According to Boltzmann transport with scattering in proportion to the density of states (r2SCAN's bands fitted to HSE06's, with spin-orbit coupling), Ge₂TeSe [R3m, #160] (temperature: 900, bands: hse06) has a thermoelectric power of the undoped compound at 900 K, with relaxation time inversely proportional to the density of states of -159 μV K⁻¹.
According to Boltzmann transport with scattering in proportion to the density of states (r2SCAN's bands fitted to HSE06's, with spin-orbit coupling), Bi₂MgTe₄ [R3̄m, #166] (temperature: 900, bands: hse06) has a thermoelectric power of the undoped compound at 900 K, with relaxation time inversely proportional to the density of states of -113 μV K⁻¹.